Computed values

When Au2 Bi1 Sn1 [Pmma, #51] is calculated with r²SCAN, the crystal density is 12.22 g cm⁻³ and the average nearest-neighbor distance is 2.872 angstrom.